Compound & System & Theory & Remark & Result \\
\hline
In2O3 in the amorphous state & O atom (bonded to 4 In at 2.10 to 2.30 Å), undefected host, quenched structure no. 1 & r²SCAN & such values missed their lab check; a learned potential made the glass & quadrupole coupling C_Q of ¹⁷O 3.24 MHz; field-gradient asymmetry η 0.23 \\
amorphous InGaZnO4 with a low mass density of 4.75 g cm⁻³ & O atom (bonded to 1 In, 1 Ga and 1 Zn; 2.90 Å from the defect) at an O vacancy holding one H (charge +1; as H on metal; the missing O was bonded to 2 In, 1 Ga and 1 Zn; nearest metals Ga at 2.0 Å, In at 2.0 Å, In at 2.5 Å, Zn at 2.8 Å and Zn at 3.5 Å) & HSE06 on r2SCAN geometries & such values missed their lab check; a learned potential made the glass & quadrupole coupling C_Q of ¹⁷O 6.60 MHz \\
amorphous In-Ga-Zn oxide (In:Ga:Zn = 2:1:2) & O atom (bonded to 3 In and 1 Zn; 3.02 Å from the defect) at an O vacancy (charge 0; the missing O was bonded to 1 In and 2 Ga; nearest metals Ga at 1.2 Å, In at 1.9 Å, Ga at 2.1 Å, Ga at 3.3 Å and Zn at 3.4 Å) & r²SCAN & such values missed their lab check; a learned potential made the glass; it may ionize in a larger cell & quadrupole coupling C_Q of ¹⁷O 1.78 MHz; field-gradient asymmetry η 0.63 \\
amorphous In-Ga-Zn-O (In:Ga:Zn = 3:1:2) & O atom (bonded to 1 In, 1 Ga and 2 Zn; 3.41 Å from the defect) at an O vacancy holding two H (charge 0; as two H on metals; the missing O was bonded to 2 In and 1 Ga; nearest metals Ga at 1.8 Å, In at 2.1 Å, In at 2.4 Å, Ga at 3.4 Å and Zn at 3.5 Å) & LAK on r2SCAN geometries & such values missed their lab check; a learned potential made the glass & quadrupole coupling C_Q of ¹⁷O 1.95 MHz \\
amorphous In-Ga-Zn-O (In:Ga:Zn = 1:1:4) & O atom (bonded to 1 In, 1 Ga and 1 Zn at 1.81 to 2.11 Å), undefected host, quenched structure no. 1 & r2SCAN with semicore states & such values missed their lab check; a learned potential made the glass & quadrupole coupling C_Q of ¹⁷O 3.85 MHz \\
amorphous In-Ga-Zn-O (In:Ga:Zn = 5:1:3) & O atom (bonded to 2 In and 1 Zn; 1.71 Å from the defect) at interstitial H (charge +1; as a hydroxyl; nearest metals Zn at 2.4 Å, In at 2.6 Å, Ga at 2.6 Å, In at 2.8 Å and In at 3.1 Å) & LAK on r2SCAN geometries & such values missed their lab check; a learned potential made the glass; the sign means little, as η is near 1 & quadrupole coupling C_Q of ¹⁷O 4.17 MHz \\
amorphous In-Ga-Zn-O (In:Ga:Zn = 3:1:1) & O atom (bonded to 3 In and 1 Ga; 2.01 Å from the defect) at interstitial H (charge -1; as a hydroxyl; nearest metals Zn at 2.3 Å, Zn at 2.5 Å, In at 2.5 Å, In at 2.8 Å and Ga at 3.0 Å) & LAK on r2SCAN geometries & such values missed their lab check; a learned potential made the glass; metals trap two of the electrons, and in HSE06 such forms are almost never as stable as charge +1; includes a lasting rearrangement of the glass & quadrupole coupling C_Q of ¹⁷O 1.41 MHz \\
amorphous In-Ga-Zn-O (In:Ga:Zn = 4:2:3) & O atom (bonded to 2 In, 1 Ga and 1 Zn at 1.84 to 2.23 Å), undefected host, quenched structure no. 6 & LAK on r2SCAN geometries & such values missed their lab check; a learned potential made the glass & quadrupole coupling C_Q of ¹⁷O -3.15 MHz \\
In-Ga-O in the amorphous phase (In:Ga at. ratio 3:1) & O atom (bonded to 2 In and 1 Ga; 4.00 Å from the defect) at an O vacancy (charge 0; the missing O was bonded to 3 In and 1 Ga; nearest metals Ga at 1.5 Å, In at 1.8 Å, In at 2.4 Å, In at 3.3 Å and Ga at 3.3 Å) & HSE06 on r2SCAN geometries & such values missed their lab check; a learned potential made the glass & quadrupole coupling C_Q of ¹⁷O 4.77 MHz \\
Ga2O3 in the amorphous state & O atom (bonded to 3 Ga; 2.41 Å from the defect) at interstitial H (charge -1; as a hydroxyl; nearest metals Ga at 2.4 Å, Ga at 2.4 Å, Ga at 2.8 Å, Ga at 3.0 Å and Ga at 3.3 Å) & r²SCAN & such values missed their lab check; a learned potential made the glass; metals trap two of the electrons, and in HSE06 such forms are almost never as stable as charge +1; includes a lasting rearrangement of the glass & quadrupole coupling C_Q of ¹⁷O 6.15 MHz; field-gradient asymmetry η 0.17 \\
amorphous In-Ga-Zn-O (In:Ga:Zn = 2:1:1) & O atom (bonded to 1 In, 1 Ga and 1 Zn at 1.85 to 2.16 Å), undefected host, quenched structure no. 2 & LAK on r2SCAN geometries & such values missed their lab check; a learned potential made the glass & quadrupole coupling C_Q of ¹⁷O 4.56 MHz \\
amorphous In-Ga-Zn-O (In:Ga:Zn = 4:1:1) & O atom (bonded to 2 In, 1 Ga and 1 Zn; 2.58 Å from the defect) at interstitial H (charge -1; as H on metal; nearest metals In at 1.8 Å, In at 2.5 Å, In at 2.9 Å, Zn at 3.3 Å and Zn at 3.5 Å) & r²SCAN & such values missed their lab check; a learned potential made the glass; usually not the lowest form at this charge; includes a lasting rearrangement of the glass & quadrupole coupling C_Q of ¹⁷O -2.34 MHz; field-gradient asymmetry η 0.67 \\
amorphous In-Ga oxide (In:Ga = 1:5) & O atom (bonded to 1 In and 3 Ga; 2.78 Å from the defect) at an O vacancy (charge 0; the missing O was bonded to 1 In and 2 Ga; nearest metals In at 1.5 Å, Ga at 1.8 Å, Ga at 2.5 Å, Ga at 3.4 Å and Ga at 3.7 Å) & LAK on r2SCAN geometries & such values missed their lab check; a learned potential made the glass; the sign means little, as η is near 1 & quadrupole coupling C_Q of ¹⁷O 2.79 MHz \\
amorphous In-Ga-Zn-O (In:Ga:Zn = 1:3:6) & O atom (bonded to 1 In, 1 Ga and 2 Zn; 3.76 Å from the defect) at interstitial H (charge -1; as a hydroxyl; nearest metals Ga at 2.3 Å, Zn at 2.4 Å, Zn at 2.7 Å, Zn at 2.8 Å and In at 3.0 Å) & HSE06 on r2SCAN geometries & such values missed their lab check; a learned potential made the glass; metals trap two of the electrons, and in HSE06 such forms are almost never as stable as charge +1; the sign means little, as η is near 1 & quadrupole coupling C_Q of ¹⁷O -1.38 MHz \\
amorphous In-Ga-Zn-O (In:Ga:Zn = 2:2:1) & O atom (bonded to 3 In and 1 Zn at 1.93 to 2.27 Å), undefected host, quenched structure no. 3 & LAK on r2SCAN geometries & such values missed their lab check; a learned potential made the glass & quadrupole coupling C_Q of ¹⁷O 1.37 MHz \\
In-Zn-O in the amorphous phase (In:Zn at. ratio 2:1) & O atom (bonded to 3 In at 2.06 to 2.15 Å), undefected host, quenched structure no. 1 & LAK on r2SCAN geometries & such values missed their lab check; a learned potential made the glass & quadrupole coupling C_Q of ¹⁷O 4.56 MHz \\